Ir$_{4}$Fe$_{2}$Cr$_{3}$ [Immm, no. 71] / vdW-DF (remark: not the ground state; doubtful: it includes the strain energy of another functional's geometry) / energy of mixing from Fe5Ir4 and Cr5Ir4 in the I4/mmm structure -65.69 meV/atom